DFT results

* PdPtZn2 intermetallic (space group P4/mmm, No. 123): DFT (r2SCAN) shear modulus 67.8 GPa, Young's modulus 181 GPa, Poisson ratio 0.33, density 12.8 g/cm³, hydrostatic bulk modulus 178 GPa, universal anisotropy index 0.67
* Ni2Zn2Al intermetallic (space group Imma, No. 74): DFT (r2SCAN) shear modulus 65.1 GPa, Young's modulus 163 GPa, Poisson ratio 0.25, density 6.89 g/cm³, hydrostatic bulk modulus 106 GPa, universal anisotropy index 0.80
* ScPtP (scandium platinum phosphide) (space group Pnma, No. 62): DFT (r2SCAN) shear modulus 68.6 GPa, Young's modulus 179 GPa, Poisson ratio 0.31, density 9.50 g/cm³, hydrostatic bulk modulus 146 GPa, universal anisotropy index 0.88
* Mn3Cr2V(PO4)6 (space group P1, No. 1): r2SCAN+U shear modulus 49.6 GPa, Young's modulus 133 GPa, Poisson ratio 0.34, density 3.49 g/cm³, hydrostatic bulk modulus 138 GPa, universal anisotropy index 0.29